Computed values

crystal; symmetry; theory; incompressibility [GPa]
Mg4MnSe5 (magnesium manganese selenide); #8; r²SCAN+rVV10; 52